{"compound": "CaLaMg4 intermetallic", "space_group": "Imm2, #44", "system": "at the lattice parameters of CaLaIn4", "method": "vdW-DF-C09", "average DOS within approximately ±0.2 eV of the Fermi level [states/eV per atom]": 1.099}
{"compound": "YAgSe2", "space_group": "P212121", "method": "DFT-HSE06", "remark": "without LO-TO splitting", "highest-frequency Γ mode without LO–TO splitting [1/cm]": 226}
{"compound": "Ga8P4As3Sb", "space_group": "P3m1, #156", "method": "PET-MAD-S 1.6+D3(BJ) (machine-learned potential)", "bulk modulus K [GPa]": 71}
{"compound": "Mg2YIr2 intermetallic", "space_group": "I4/mmm, #139", "system": "at the lattice parameters of Mg2YFe2", "method": "MS0", "average DOS within approximately ±0.2 eV of the Fermi level [states/eV per atom]": 0.415}
{"compound": "Ta2WMoC4", "space_group": "P3m1", "system": "on the lattice of Ta2WMoN4", "method": "DFT-PBEsol", "average DOS within approximately ±0.2 eV of the Fermi level [states/eV per atom]": 0.599}
{"compound": "ordered CdS0.5Se0.5", "space_group": "P-4m2, #115", "method": "M11-L", "calculated bandgap energy [eV]": 1.4}
{"compound": "8H-zinc sulphide", "system": "(11-20) plane strained biaxially by -0.8%", "method": "DFT-r2SCAN", "lowest Γ-point phonon frequency excluding acoustic modes (imaginary reported as negative) [1/cm]": 33.52, "direction-averaged optical dielectric constant": 5.423, "polarization-averaged long-wavelength refractive index": 2.329, "measured": "unstrained ZnS (sphalerite, F-43m): refractive index 2.37 (at 589 nm); unstrained ZnS (zincblende, F-43m): electronic permittivity 5"}
{"compound": "c-boron arsenide", "system": "(110) plane strained biaxially by -1%", "method": "DFT-r2SCAN", "energy difference ΔE with respect to the unstrained lattice [meV/atom]": 3.298, "direction-averaged in-plane stress σip (positive for tension) [GPa]": -3.830}
{"compound": "A15 Mo3Ge", "space_group": "Pm-3n, #223", "method": "DFT-PBEsol", "volume [Å^3/atom]": 15}
{"compound": "ordered Sn0.25Si0.25Ge0.5", "space_group": "Pmm2, #25", "system": "at a pressure of 4.5 GPa", "method": "DFT-r2SCAN", "length of lattice vector a [Å]": 4.033, "lattice parameter b [Å]": 4.052, "cell parameter along the c axis [Å]": 5.751, "crystallographic density Dx [g cm⁻³]": 5.160, "mean nearest-neighbour (NN) spacing [Å]": 2.442, "shortest center-to-vertex distance in the Si coordination polyhedron [Å]": 2.401}
{"compound": "Zn2Si", "space_group": "Fm-3m", "system": "+1% biaxial strain in the (001) plane", "method": "DFT-r2SCAN", "remark": "without LO-TO splitting", "highest-frequency Γ mode without LO–TO splitting [1/cm]": 239}
{"compound": "W3HfSe4Te4", "space_group": "Pmm2, #25", "method": "r2SCAN+rVV10", "volume [Å^3/atom]": 24}